Simulation summary

According to PBEsol, the (11-20) surface of SrCeN2 (R-3m) (10.8 Å film) has a surface formation energy of 1.26 J m-2.
At the HSE06 level, the H(i)⁰ defect in Eu2SO6 (C2/c) (simulation box of 36 atoms) (remark: doubtful: the run may have ended in a false, metastable or unconverged electronic or spin state) shows a density of states within about 0.4 eV of the Fermi energy of 0.234 states/eV per atom and a max. atomic spin moment ms of 6.144 μB.
At the LDA+SOC level, a UWC2(001) slab (Pnma) (t_film = 5.5 Å) shows a WF of 5.03 eV.
According to HISS, the (110) surface of Pd7SnP2 (Fmmm) (5.9 Å film) has a density of states within about 0.2 eV of the Fermi energy of 0.297 states/eV per atom.
At the PET-MAD-S 1.6 (machine-learned potential) level, PbCdSn2Se2S2 (C2/m) shows a GH of 22.30 GPa, a Young's modulus (Voigt–Reuss–Hill average) of 58.09 GPa, a maximum zone-centre phonon frequency ω_max of the modelled cell of 214.7 cm⁻¹, a Poisson's ratio (Hill) of 0.303, a polycrystalline longitudinal sound velocity of 3.531 km/s and an isotropic aggregate VS of 1.878 km/s.
At the OFR2 level, the Ba(i)⁰ defect in Ba2Pt3Ga (Pmm2) (24-atom supercell, referenced to the pure elements) (remark: doubtful: it includes the strain energy of another functional's geometry) shows a defect formation enthalpy ΔHf of 1.36 eV.
According to PET-MAD-S 1.6 (machine-learned potential), CaZn3Al (I4mm) (remark: without LO-TO splitting) has a highest-frequency Γ mode without LO–TO splitting of 292 cm⁻¹.
According to HSEsol, a LaZn2As2(11-20) slab (P-3m1) (t_film = 8.5 Å) has a density of states within about 0.2 eV of the Fermi energy of 0.417 states/eV per atom.